{"compound": "RbLa₂O₂", "space_group": "I4/mmm, No. 139", "method": "r2SCAN+rVV10", "bulk modulus B_0 [GPa]": 19}